{"formula": "trigonal InAl3N4", "sg": "P3m1, no. 156", "case": "+1.6% biaxial strain in the (0001) plane", "xc": "WC", "volume per atom [Å³/atom]": 12.0}